Calculated properties

According to r2SCAN on r2SCAN+rVV10 geometries, a C atom (in a molecule with no bond to the surface; bonded to 2 H, N and C; one of 8 alike) of intact adsorbed Hf(NEt2)4 on (101)-oriented α-cristobalite SiO2 with a single-silanol surface concentration of 4.9 × 10¹⁴ cm⁻² (coverage 0.61 × 10¹⁴ cm⁻²) (remark: at best metastable, as a reacted form is lower) has a Bader charge of C (ground state) of 0.44 e, a Bader charge of C (with the core hole, counting its charge) of -0.71 e, an adsorbate's gain of Bader electrons with the core hole (which overstates the charge transfer) of 0.06 and a range of the initial-state C 1s shifts over the like atoms (highest less lowest) of 0.75 eV.